1. MoTaS2Se2 (Cm, #8), sheet, 1-layer-thick film: MS2 (remark: doubtful: it includes the strain energy of another functional's geometry) ΔHf -0.87 eV per atom
2. ordered Ge0.5Si2.5N4 (R-3m, #166), neutral nitrogen vacancy (next to 4 Si), 28-atom host supercell: LDA (remark: doubtful) total spin magnetic moment of the cell 0.254 μB, maximum site-projected spin moment 0.046 μB